First-principles data

[G0W0@ωB97X-D3(BJ)//ωB97X-D3(BJ)] gaseous Fe(CO)3(py), name: tricarbonyl(pyridine)iron (remark: not checked against measurements): binding energy of occupied level 7 counted down from the HOMO, degenerate levels counted once = 11.6 eV, binding energy of occupied level 8 counted down from the HOMO, degenerate levels counted once = 12.1 eV, binding energy of occupied level 9 counted down from the HOMO, degenerate levels counted once = 12.2 eV, binding energy of occupied level 10 counted down from the HOMO, degenerate levels counted once = 13.4 eV, binding energy of occupied level 11 counted down from the HOMO, degenerate levels counted once = 13.7 eV, binding energy of occupied level 12 counted down from the HOMO, degenerate levels counted once = 14.0 eV
[G0W0@ωB97X-D3(BJ)//ωB97X-D3(BJ)] gaseous SnH2(NMe2), name: (dimethylamido)dihydridotin (remark: not checked against measurements): binding energy of occupied level 7 counted down from the HOMO, degenerate levels counted once = 11.6 eV, binding energy of occupied level 8 counted down from the HOMO, degenerate levels counted once = 13.2 eV, binding energy of occupied level 9 counted down from the HOMO, degenerate levels counted once = 14.0 eV, binding energy of occupied level 10 counted down from the HOMO, degenerate levels counted once = 14.7 eV, binding energy of occupied level 11 counted down from the HOMO, degenerate levels counted once = 15.0 eV, binding energy of occupied level 12 counted down from the HOMO, degenerate levels counted once = 15.2 eV
[G0W0@ωB97X-D3(BJ)//ωB97X-D3(BJ)] gaseous GeCl3(dmp), name: trichloro(3-dimethylaminopropyl)germane: binding energy of occupied level 7 counted down from the HOMO, degenerate levels counted once = 13.4 eV, binding energy of occupied level 8 counted down from the HOMO, degenerate levels counted once = 13.6 eV, binding energy of occupied level 9 counted down from the HOMO, degenerate levels counted once = 14.2 eV, binding energy of occupied level 10 counted down from the HOMO, degenerate levels counted once = 14.3 eV, binding energy of occupied level 11 counted down from the HOMO, degenerate levels counted once = 15.0 eV, binding energy of occupied level 12 counted down from the HOMO, degenerate levels counted once = 15.5 eV
[G0W0@ωB97X-D3(BJ)//ωB97X-D3(BJ)] gaseous ZrCl4(OMe2), name: tetrachloro(dimethyl ether)zirconium (remark: not checked against measurements): binding energy of occupied level 7 counted down from the HOMO, degenerate levels counted once = 12.5 eV, binding energy of occupied level 8 counted down from the HOMO, degenerate levels counted once = 12.6 eV, binding energy of occupied level 9 counted down from the HOMO, degenerate levels counted once = 13.0 eV, binding energy of occupied level 10 counted down from the HOMO, degenerate levels counted once = 13.3 eV, binding energy of occupied level 11 counted down from the HOMO, degenerate levels counted once = 14.3 eV, binding energy of occupied level 12 counted down from the HOMO, degenerate levels counted once = 14.9 eV
[G0W0@ωB97X-D3(BJ)//ωB97X-D3(BJ)] gaseous PMe2(tBu), name: (tert-butyl)dimethylphosphine: binding energy of occupied level 7 counted down from the HOMO, degenerate levels counted once = 13.8 eV, binding energy of occupied level 8 counted down from the HOMO, degenerate levels counted once = 14.2 eV, binding energy of occupied level 9 counted down from the HOMO, degenerate levels counted once = 14.9 eV, binding energy of occupied level 10 counted down from the HOMO, degenerate levels counted once = 15.2 eV, binding energy of occupied level 11 counted down from the HOMO, degenerate levels counted once = 15.6 eV, binding energy of occupied level 12 counted down from the HOMO, degenerate levels counted once = 16.9 eV
[G0W0@ωB97X-D3(BJ)//ωB97X-D3(BJ)] gaseous PdCl, name: palladium monochloride (remark: not checked against measurements): binding energy of occupied level 7 counted down from the HOMO, degenerate levels counted once = 12.1 eV, binding energy of occupied level 8 counted down from the HOMO, degenerate levels counted once = 13.2 eV, binding energy of occupied level 9 counted down from the HOMO, degenerate levels counted once = 23.2 eV
[G0W0@ωB97X-D3(BJ)//ωB97X-D3(BJ)] gaseous Zn(OSiH3), name: (siloxo)zinc (remark: not checked against measurements): binding energy of occupied level 7 counted down from the HOMO, degenerate levels counted once = 14.0 eV, binding energy of occupied level 8 counted down from the HOMO, degenerate levels counted once = 17.0 eV, binding energy of occupied level 9 counted down from the HOMO, degenerate levels counted once = 17.9 eV, binding energy of occupied level 10 counted down from the HOMO, degenerate levels counted once = 18.4 eV, binding energy of occupied level 11 counted down from the HOMO, degenerate levels counted once = 29.0 eV
[G0W0@ωB97X-D3(BJ)//ωB97X-D3(BJ)] gaseous SiH3(OAc), name: (acetato)silane: binding energy of occupied level 7 counted down from the HOMO, degenerate levels counted once = 14.9 eV, binding energy of occupied level 8 counted down from the HOMO, degenerate levels counted once = 16.4 eV, binding energy of occupied level 9 counted down from the HOMO, degenerate levels counted once = 16.5 eV, binding energy of occupied level 10 counted down from the HOMO, degenerate levels counted once = 17.0 eV, binding energy of occupied level 11 counted down from the HOMO, degenerate levels counted once = 17.6 eV
[G0W0@ωB97X-D3(BJ)//ωB97X-D3(BJ)] gaseous Hf(NHMe)(OMe)3, name: trimethoxo(methylamido)hafnium (remark: not checked against measurements): binding energy of occupied level 7 counted down from the HOMO, degenerate levels counted once = 13.8 eV, binding energy of occupied level 8 counted down from the HOMO, degenerate levels counted once = 14.5 eV, binding energy of occupied level 9 counted down from the HOMO, degenerate levels counted once = 15.1 eV, binding energy of occupied level 10 counted down from the HOMO, degenerate levels counted once = 15.3 eV, binding energy of occupied level 11 counted down from the HOMO, degenerate levels counted once = 15.3 eV, binding energy of occupied level 12 counted down from the HOMO, degenerate levels counted once = 15.8 eV
[G0W0@ωB97X-D3(BJ)//ωB97X-D3(BJ)] gaseous SbFBr, name: bromofluoroantimony (remark: not checked against measurements): binding energy of occupied level 7 counted down from the HOMO, degenerate levels counted once = 14.4 eV, binding energy of occupied level 8 counted down from the HOMO, degenerate levels counted once = 14.5 eV, binding energy of occupied level 9 counted down from the HOMO, degenerate levels counted once = 14.7 eV, binding energy of occupied level 10 counted down from the HOMO, degenerate levels counted once = 14.9 eV, binding energy of occupied level 11 counted down from the HOMO, degenerate levels counted once = 14.9 eV, binding energy of occupied level 12 counted down from the HOMO, degenerate levels counted once = 18.0 eV